First-principles data

Within r2SCAN, half-Heusler CoSnV (absolute temperature 300 K) is found to have a κ_lat of 19 W/(m·K), a phonon thermal conductivity of the isotopically pure crystal of 20 W/(m·K), a lattice thermal conductivity at a grain size of 100 nm of 12 W/(m·K), a lattice thermal diffusivity αL of 8.1 mm²/s, a ρc_v of 2.37 MJ/(m³ K) and an anharmonic linewidth/frequency (heat-capacity-weighted, %) of 0.63.
Within r2SCAN, strontium tin sulfide (SrSnS₃) in Cmcm, #63 (absolute temperature 600 K) is found to have a lattice thermal conductivity κL in the a direction of 2.5 W/(m·K), a κL,b of 1.3 W/(m·K) and a lattice thermal conductivity κl in the c direction of 1.9 W/(m·K).
Within r2SCAN, samarium oxyfluoride in R-3m, #166 (absolute temperature 300 K) is found to have a lattice thermal conductivity κL in the a direction of 8.6 W/(m·K), a κL,b of 8.6 W/(m·K) and a lattice thermal conductivity κl in the c direction of 5.6 W/(m·K).
Within r2SCAN, silver magnesium platinum oxide (Ag₃Mg₂PtO₆) in C2/m, #12 (absolute temperature 600 K) (remark: metallic, and in good metals electrons carry most of the heat; the lattice part leaves out scattering by electrons, so may be too high) is found to have a κ_lat of 6.9 W/(m·K), a phonon thermal conductivity of the isotopically pure crystal of 7.0 W/(m·K), a lattice thermal conductivity at a grain size of 100 nm of 4.5 W/(m·K), a lattice thermal diffusivity αL of 2.2 mm²/s, a ρc_v of 3.09 MJ/(m³ K) and an anharmonic linewidth/frequency (heat-capacity-weighted, %) of 2.4.
4H-SnS2 in P63mc (at 600 K) was studied in r2SCAN+rVV10, where its κ_lat equals 5.3 W/(m·K), its phonon thermal conductivity of the isotopically pure crystal equals 5.3 W/(m·K), its lattice thermal conductivity at a grain size of 100 nm equals 3.8 W/(m·K), its lattice thermal diffusivity αL equals 3.0 mm²/s, its ρc_v equals 1.75 MJ/(m³ K) and its anharmonic linewidth/frequency (heat-capacity-weighted, %) equals 4.0.
ordered Mg₀.₅Hg₀.₅Se in P3m1, #156 (absolute temperature 300 K) was studied in r2SCAN+rVV10, where its lattice thermal conductivity κL in the a direction equals 2.0 W/(m·K), its κL,b equals 2.0 W/(m·K) and its lattice thermal conductivity κl in the c direction equals 0.95 W/(m·K).
Within r2SCAN, BaTi4(PO4)6 in R-3 (at 600 K) is found to have a lattice thermal conductivity κL in the a direction of 1.4 W/(m·K), a κL,b of 1.4 W/(m·K) and a lattice thermal conductivity κl in the c direction of 1.5 W/(m·K).
rubidium silver oxide (RbAgO) in I4/mmm, #139 (absolute temperature 300 K) was studied in r2SCAN, where its lattice thermal conductivity κL in the a direction equals 1.9 W/(m·K), its κL,b equals 1.9 W/(m·K) and its lattice thermal conductivity κl in the c direction equals 2.0 W/(m·K).
FeSb₂Se₄ in C2/m, #12 (absolute temperature 300 K) was studied in r2SCAN+rVV10, where its κL,b equals 2.1 W/(m·K).
rubidium cerium scandium sulfide (Rb₂CeSc₂S₆) in C2/m, #12 (absolute temperature 300 K) was studied in r2SCAN+rVV10, where its lattice thermal conductivity κL in the a direction equals 2.5 W/(m·K), its κL,b equals 2.3 W/(m·K) and its lattice thermal conductivity κl in the c direction equals 1.6 W/(m·K).
1T-Gd2CCl2 in P-3m1 (at 300 K) was studied in r2SCAN+rVV10, where its κ_lat equals 6.0 W/(m·K), its phonon thermal conductivity of the isotopically pure crystal equals 6.1 W/(m·K), its lattice thermal conductivity at a grain size of 100 nm equals 3.9 W/(m·K), its lattice thermal diffusivity αL equals 3.6 mm²/s, its ρc_v equals 1.68 MJ/(m³ K) and its anharmonic linewidth/frequency (heat-capacity-weighted, %) equals 1.9.
Within r2SCAN, Ag₂GeO₆Sc₂ in C2/m, #12 (absolute temperature 300 K) is found to have a κ_lat of 13 W/(m·K), a phonon thermal conductivity of the isotopically pure crystal of 13 W/(m·K), a lattice thermal conductivity at a grain size of 100 nm of 7.6 W/(m·K), a lattice thermal diffusivity αL of 5.5 mm²/s, a ρc_v of 2.30 MJ/(m³ K) and an anharmonic linewidth/frequency (heat-capacity-weighted, %) of 2.5.
Within r2SCAN+rVV10, SiTeS in P21/c (at 600 K) is found to have a lattice thermal conductivity κL in the a direction of 0.51 W/(m·K), a κL,b of 0.84 W/(m·K) and a lattice thermal conductivity κl in the c direction of 1.5 W/(m·K).
Within r2SCAN, magnesium metasilicate in Pbca, #61 (absolute temperature 600 K) is found to have a κ_lat of 3.7 W/(m·K), a phonon thermal conductivity of the isotopically pure crystal of 3.8 W/(m·K), a lattice thermal conductivity at a grain size of 100 nm of 3.4 W/(m·K), a lattice thermal diffusivity αL of 1.1 mm²/s, a ρc_v of 3.46 MJ/(m³ K) and an anharmonic linewidth/frequency (heat-capacity-weighted, %) of 2.5.
Within r2SCAN, ordered In₀.₅Ga₁.₅O₃ in P-1, #2 (absolute temperature 300 K) is found to have a κ_lat of 12 W/(m·K), a phonon thermal conductivity of the isotopically pure crystal of 12 W/(m·K), a lattice thermal conductivity at a grain size of 100 nm of 6.4 W/(m·K), a lattice thermal diffusivity αL of 4.3 mm²/s, a ρc_v of 2.73 MJ/(m³ K) and an anharmonic linewidth/frequency (heat-capacity-weighted, %) of 1.4.
LiO₄SiY in P2₁/c, #14 (absolute temperature 600 K) was studied in r2SCAN, where its lattice thermal conductivity κL in the a direction equals 4.0 W/(m·K), its κL,b equals 3.5 W/(m·K) and its lattice thermal conductivity κl in the c direction equals 3.1 W/(m·K).